[MACE-MPA-0 (machine-learned potential)] CuAg2AsS4 (#5): volume = 21.6 Å³ per atom